Computed values

GW (G₀W₀@HSE06) gives C6H14N4O4S2 [P-1, triclinic] a calculated band gap of 6.13 eV.
MS2 gives ZnIrLa [P-62m, hexagonal] a calculated band gap of 0.00 eV.
HSE06+D3 gives GeCl3F3Si [C2/m, monoclinic] (external pressure of 1 GPa) a calculated band gap of 6.37 eV.
HSE12 predicts that Si4AsN3O2 [P1, triclinic] (P1 configuration, 54% heteroatomic pairs) has a calculated band gap of 4.76 eV.